DFT results

MgZrGa₂ (space group No. 123) by r²SCAN -> adsorption energy of OH by r2SCAN -1.729 eV, adsorption energy of H less that of OH by r2SCAN 1.19 eV
Ti₇NbN₈ (space group No. 225), (100) face, slab: large by r²SCAN -> adsorption energy of OH by r2SCAN -1.27 eV
MoMn₃B₄ (space group No. 6), (001) face, slab: large by r²SCAN -> adsorption energy of OH by r2SCAN -1.503 eV
Ti₄N₅ (space group No. 87) by r²SCAN (remark: −0.74 eV on another face) -> adsorption energy of OH by r2SCAN -0.52 eV
SrAg₂In₅ (space group No. 71), (103) face by r²SCAN -> adsorption energy of OH by r2SCAN -0.65 eV
Ni₂Zn₁₁ (space group No. 217), (110) face by r²SCAN -> adsorption energy of OH by r2SCAN -0.49 eV, adsorption energy of Cl by r2SCAN -1.07 eV, adsorption energy of Cl less that of OH by r2SCAN -0.587 eV
Ni₃Zn₂₂ (space group No. 12) by r²SCAN -> adsorption energy of OH by r2SCAN -0.59 eV, adsorption energy of Cl by r2SCAN -1.27 eV, adsorption energy of Cl less that of OH by r2SCAN -0.679 eV
BaAu₂Bi₄ (space group No. 136), (100) face, slab: large by r²SCAN -> adsorption energy of OH by r2SCAN -0.57 eV, adsorption energy of OOH by r2SCAN 2.68 eV, adsorption energy of OH less that of OOH by r2SCAN -3.248 eV